DFT results

Formula; Symmetry; Case; Theory; Remark; Highest-frequency Γ mode without LO–TO splitting [cm^-1]
2H-NbSe2; No. 194; strained +4.5% in shear between [1-100] and [0001]; HSE06+D3(BJ); without LO-TO splitting; 327
Mg4Sc4ZnNi; Cmmm; -; SevenNet-l3i5 (machine-learned potential); "doubtful: it relaxed to a cell whose proportions differ from the given one's by over 8%; without LO-TO splitting"; 246
SrGeSSe; No. 123; -; PBEsol; without LO-TO splitting; 271
C38-type MnAlGe; -; -1% equibiaxial strain in (110); r2SCAN; without LO-TO splitting; 358